Simulation summary

| Formula | Space group | Case | Theory | Remark | Result |
|---|---|---|---|---|---|
| CH3C(O)2CHC(CH3)O(ads) → CH3C(CH)O(ads) + CH3C(O)O(ads) on Rh(111) | - | - | rev-vdW-DF2 | not checked against measurements | reaction energy with each species adsorbed separately -1.40 eV |
| Sc/Ta-substituted SrHfO3 in the perovskite structure (1 Hf-site Sc and 1 Hf-site Ta per 8 f.u.) | - | most stable of the configurations tested, unstressed P-1 structure | DFT (PBEsol) | not checked against measurements | theoretical band-gap energy 3.49 eV |
| gaseous BN | - | name: boron mononitride | binary-encounter-Bethe (BEB) theory on Hartree-Fock orbitals with an ωB97M-V threshold | not checked against measurements | total electron-impact ionization cross section at 12 eV 0.0278 Å²; total electron-impact ionization cross section at 15 eV 0.391 Å²; total electron-impact ionization cross section at 20 eV 1.22 Å²; total electron-impact ionization cross section at 30 eV 2.32 Å²; total electron-impact ionization cross section at 50 eV 3.24 Å²; total electron-impact ionization cross section at 70 eV 3.45 Å² |
| PF* → F* + P* on Co(0001) | - | - | r2SCAN+rVV10//rev-vdW-DF2 | the same calculation in rev-vdW-DF2 missed its lab check | intrinsic activation energy of the surface step, from the adsorbed reactant 0.78 eV |
| monoclinic zirconium oxide | - | Cu_{Zr} center, charge -2, spin 1/2, about C1 symmetry, nucleus: O with 1 Cu at 1.96 Å and 3 Zr at 2.13 to 2.25 Å, 1.96 Å from the atom with the most spin | r2SCAN on HSE06 geometries | - | ¹⁷O NQCC -1.68 MHz; ∫(ρ↑ − ρ↓) dV over the atom's Voronoi cell 0.059 electrons |
| tetragonal WBe12 | No. 139 | at the r2SCAN equilibrium geometry | PBEsol + Boltzmann transport with a constant mean free path | not checked against measurements | transverse orbital magnetoresistance ratio averaged over three axes for field times mean free path of 100 T nm 3.2 %; transverse orbital magnetoresistance ratio averaged over three axes for field times mean free path of 1000 T nm 73 %; longitudinal orbital MR (three-axis average, field × mean free path = 100 T nm) 1.4 %; longitudinal orbital MR (three-axis average, field × mean free path = 1000 T nm) 19 % |
| La2NiGa10 | I4/mmm | r2SCAN structure | DFT (r2SCAN) | - | ρ₀λ product along a (constant mean free path approximation) 22.7 ×10⁻¹⁶ Ω m²; c-axis ρ₀λ figure of merit in the constant-mean-free-path approximation 62.9 ×10⁻¹⁶ Ω m²; resistivity times electron mean free path (same λ for all states, from the directional mean of the conductivity) 28.8 ×10⁻¹⁶ Ω m² |
| Ag at the coherent interface of Cu(111) with two sheets of h-BN | - | most stable site, one solute atom per 0.66 nm², matched at 1:1 surface cells, rotated by 0°, BN strained by 0.7% and 0.7% | r2SCAN+rVV10 | an idealized interface, with no sites tried inside the BN | minimum Ag-Cu distance from the solute 2.59 Å; minimum Ag-N distance from the solute 2.90 Å; minimum Ag-B distance from the solute 3.25 Å; Bader charge of the Ag solute -0.12 e; local magnetic moment of the Ag solute from Hirshfeld analysis 0.00 Bohr magnetons; Voronoi polyhedral volume of the Ag solute atom 15.0 Å³ |
| aqueous cleavage of the Si-Si bond of Si(SiH3)(CH3)(OH)-SiH3 (a cluster model of silicon with carbon) by HF | - | 3 additional explicit H₂O, etchant at 1 mol L⁻¹, associative reaction path | PBE0-D3(BJ)/SMD//B3LYP-D4 | this method missed its lab check | Gibbs free energy of the reactant complex relative to the separated reactants at 25 °C 14.8 kJ/mol; relative Gibbs free energy of TS1 (Si-F bond forming and 2 H transfers, 25 °C, separated reactants set to zero) 76.1 kJ/mol; ΔG(INT) vs. separated reactants (adduct, 25 °C) 70.0 kJ/mol; Gibbs free energy of TS2 (Si–Si cleavage with 2 H transfers) relative to the separated reactants at 25 °C 89.5 kJ/mol; free energy of the product complex with respect to the isolated reactants at 25 °C -79.9 kJ/mol |
| polar dissociation of an isolated HfHF3 molecule to HfF3⁺ and H⁻ by electron impact | - | - | B2GP-PLYP-D3(BJ)//ωB97X-D3(BJ) | not checked against measurements | thermochemical threshold at 0 K 10.87 eV |
| orthorhombic nickel monosilicide (NiSi) | No. 62 | self-supporting film (orientation (100), thickness 3.07 nm), 48 atomic layers thick, Si surface and Ni subsurface layers on each side, 0.87 Å apart before relaxation | DFT (r2SCAN) | not checked against measurements | energy per atom relative to the bulk crystal at 0 K 0.113 eV atom⁻¹; effective surface energy γ_eff at 0 K (excess energy per nominal area) 2.34 J/m² |
| the gas-phase dissociative ionization e⁻ + AsH2(SiH3) → AsH(SiH3)⁺ (rearranged) + H + 2 e⁻ | - | - | ωB97M-V//ωB97X-D3(BJ) | not checked against measurements | thermochemical threshold at 0 K 11.11 eV |
| amorphous Al2O3 with 7.2 OH per nm² | - | MoOCl4 adsorbed on a full inhibitor layer of (dimethylamino)trimethylsilane (bound by SiMe3(NMe2) + H* → SiC3H9* + C2H7N; 2.7 per nm²), less one molecule per cell,, 1.11 nm² cell, gas at 10 Pa | transition-state theory on HSE06-D3(BJ)//r2SCAN+rVV10 | not checked against measurements; one patch of a glass that a learned potential made; the slab has a lower form; with estimated vibrations | log10(equilibrium coverage) of the molecularly adsorbed species at 400 °C, as a fraction of sites and with reactions neglected -6.0 |
| GaN:Sc (25 cat%), layered hexagonal structure with the layers fixed flat | - | epitaxial constraint: wurtzite-phase (0001), biaxial strain -2%, single quasirandom configuration, Ga36Sc12N48 | DFT (PBEsol) | not checked against measurements | unit-cell parameter a 3.203 Å; c lattice parameter 5.153 Å |
| monoclinic hafnium dioxide | No. 14 | C_{O} center, +4 charge state, on the oxygen site with 3 hafnium neighbors between 2.04 and 2.14 Å | DFT (r2SCAN) | - | Q_O (Bader, single atom at r = 3.7 Å from the defect centre) -1.30 e; Q_O (Bader, single atom at r = 3.8 Å from the defect centre) -1.35 e; Q_O (Bader, single atom at r = 4.4 Å from the defect centre) -1.31 e; Q_O (Bader, single atom at r = 4.5 Å from the defect centre) -1.32 e |
| gaseous GaMe(NMe2) | - | name: (dimethylamido)(methyl)gallium | CCSD(T)//ωB97X-D3(BJ) | not checked against measurements | vertical ionization energy 7.28 eV; adiabatic IE 6.13 eV; vertical electron affinity EA_v 0.85 eV; adiabatic EA 1.29 eV; vertical detachment energy of the anion 1.62 eV |
| hexagonal YCuAl | No. 189 | at the r2SCAN equilibrium geometry | r2SCAN + SOC + Boltzmann transport with a constant mean free path | the same calculation in r2SCAN missed its lab check | apparent carrier density 1/(e·abs(⟨RH⟩)) at 295 K 5.36 ×10²² cm⁻³; Hall mobility μH at 295 K per nanometer of mean free path 0.796 cm2/V·s |
| interstitial O at a Σ17 61.9° (1 -5 5)/(-7 -1 1) asymmetric GB in bcc Mo | - | MLFF-screened site, rank 13 out of 60 counting from the most stable, areal solute concentration 0.71 atoms/nm² | DFT (r2SCAN) | not checked against measurements | energy of segregation from the most favorable bulk Mo site (negative for exothermic segregation) -2.21 eV |
| asymmetric 22.6° grain boundary (13 -11 3)/(7 13 -9) (Σ13) in CsCl-type NiAl | - | - | DFT (r2SCAN) | - | largest interstitial void radius (void center to nearest nucleus) 2.05 Å |
| aqueous cleavage of the Si-H bond of Si(SiH3)(NH2)(OH)-H (a cluster model of silicon with nitrogen) by F⁻ | - | with 3 extra explicit water molecules and 1 M etchant, via an associative route other than the lowest route identified | r2SCAN-D4/SMD//B3LYP-D4 | this method missed its lab check | overall free-energy barrier ΔG‡ (25 °C, largest climb from the reactants or any earlier minimum) 67.6 kJ/mol |
| nitrogen atom bound to the bare titanium(0001) surface | - | coverage of 0.84 nm⁻² | r2SCAN+rVV10 | this method missed its lab check; the slab's magnetism is unchecked; the slab's magnetism is probably much exaggerated | Ead (negative values indicate attraction to the surface) -7.81 eV; adsorption energy per half N2 molecule consumed, free N2 as reference -3.01 eV |
| free pair of neutral beryllium and vanadium atoms | - | lowest electronic state identified | scalar-relativistic r2SCAN | - | ΔE from the lowest to the next-lowest electronic configuration found at R = 1.2 Å 0.52 eV; ΔE from the lowest to the next-lowest electronic configuration found at R = 1.3 Å 0.03 eV; ΔE from the lowest to the next-lowest electronic configuration found at R = 1.4 Å 0.04 eV; ΔE from the lowest to the next-lowest electronic configuration found at R = 1.5 Å 0.05 eV; ΔE from the lowest to the next-lowest electronic configuration found at R = 1.6 Å 0.21 eV; ΔE from the lowest to the next-lowest electronic configuration found at R = 1.8 Å 0.12 eV |
| SiO2 on Si(001) | - | Si atom (bonded to 4 O at 1.57 to 1.77 Å; 2.5 Å from the defect's centre; 5.3 Å into the amorphous SiO2 from the interface) at a Si dangling bond (backed by three O) (charge +1; 3.4 Å into the amorphous SiO2 from the interface) in a stack | r2SCAN ΔSCF on HSE06 geometries | atoms' shifts narrowly missed their lab check; one small model of the interface; a final state kept from drawing electrons into an empty level; the frozen core made Si's shifts 12% too large in test molecules; includes this model's interface dipole | Si 2p binding energy shift with respect to the average in the interior of defect-free silicon 6.10 eV |
| a-InZnO (In:Zn = 2:1) | - | O atom (bonded to 3 In at 2.12 to 2.23 Å), pristine, quenched model 1 | DFT (r2SCAN) | such values missed their lab check; a learned potential made the glass | oxygen-17 quadrupolar coupling C_Q 3.94 MHz; quadrupole asymmetry parameter η 0.49 |
| WO2(OH)–OWO2OH + H2O (aqueous W–O cleavage assisted by NH3, WO3 cluster model) | - | hydrolytic pathway, 1 M etchant, 3 added explicit waters | ωB97M-V/SMD//B3LYP-D4 | this method missed its lab check; the metal has fewer neighbors than in many solids, so may react far more easily than its film; the metal may hold too few waters; ωB97M-V's barriers on metals are below measured ones; forms with a further bridge, which can be much lower, were left out | gas-phase electronic contribution to ΔG‡ at 25 °C 93.4 kJ/mol; continuum solvation component of the Gibbs free energy barrier at 25 °C -32.0 kJ/mol; zero-point vibrational energy (ZPVE) contribution to the Gibbs energy of activation at 25 °C -6.8 kJ/mol; thermal enthalpy part of the Gibbs energy barrier at 25 °C -2.9 kJ/mol; activation entropy term −TΔS‡ at 25 °C 3.4 kJ/mol |
| a stack of α-In2Se3-type Ga2Se3 (fourfold side up), α-In2Se3-type Ga2Se3 (fourfold side down) and α-In2Se3-type Ga2Se3 (fourfold side down) (bottom to top) in AcBbA BcCaB CaAbC stacking | - | sites lettered from the bottom, anions in capitals | r2SCAN+rVV10 | not checked against measurements; rough, as the gap is nearly or fully closed | interplanar spacing across the van der Waals gap between layers 1 and 2 from the bottom 3.306 Å; interplanar spacing across the van der Waals gap between layers 2 and 3 from the bottom 3.234 Å |
| elemental silicon (Si) | - | Au_{Si}–H_{i}, defect charge -2, point group C3v | PBEsol at r2SCAN's lattice | - | d(H–Au) at the defect (64-atom host supercell, 1 k-point) 1.644 Å |
| Pca2_1 Hf0.5Zr0.5O2 (111) slab in vacuum (5 cation layers) | - | polar axis c, Hf and Zr in alternate planes, at -1.5% biaxial strain, with 1 × (OH⁻ added on the positive face and H⁺ added on the negative face) per 44 Å² cell | one-shot HSE06 on r2SCAN+rVV10 orbitals and geometries | this method missed its lab check; sensitive to the arrangement of H; the k-mesh can miss a band edge | depth of the bulk valence band maximum below the vacuum level of the positive polar face 7.70 eV; ionization energy (IE) from the bulk VBM at the face with negative polarization charge 7.29 eV |
| SiO2(101) (α-cristobalite, single SiOH: 4.9 nm⁻²) | - | C atom (in C5H9N2, which has no bond to the surface; bonded to H and 2 N) of reacted 1,3-dimethylimidazol-2-ylidene (turned into C5H9N2 (with H from the slab, with no bond to the surface)), surface coverage 0.61 nm⁻² | r2SCAN+rVV10 | other products may be lower | bonded C–H distance 1.09 Å; bonded C–N distance 1.33 Å; vertical position with respect to the top non-H surface atom prior to adsorption 1.4 Å |
| wurtzite BeO with Zn on 16.7% of the cation sites | - | stress-free, one quasi-random Be40Zn8O48 cell, single domain | DFT (r2SCAN) | not checked against measurements | e33 0.44 C/m2; e31 -0.26 C/m2; e15 -0.12 C/m2; clamped-film piezoelectric coefficient e31,f -0.38 C/m2 |
| hexagonal carborundum (SiC) | No. 186 | S_Si at the (4,4) quadruple Shockley stacking fault (4SSF) on (0001), 4H, Zhdanov notation read toward the Si face, charge state 0, relative to the same defect on the bulk cubic site | r2SCAN (VASP) | not checked against measurements; a lower structure may be missing | site energy E_site in hexagonal (ABA) stacking at a distance of 0.9 Å from the central plane of the fault in the anion-face direction -0.011 eV; segregation energy in a cubic-stacked layer 1.6 Å from the fault centre towards the cation face -0.049 eV; E_site (cubic stacking, 3.5 Å from the fault midplane toward the anion face) -0.125 eV; segregation energy in a cubic-stacked layer 4.1 Å from the fault centre towards the cation face -0.074 eV; site energy at 14.2 Å from the fault center toward the cation face (hexagonal stacking) 0.024 eV |
| otherwise clean GaAs(001)-β2(2×4) surface | - | reaction C2H5* → C2H5(g) (desorption of a radical) at a surface As atom, a neighbouring As bears nothing, the dimer is a top one, 2.55 nm² cell | r2SCAN+rVV10 | not checked against measurements | ΔE_des 1.34 eV |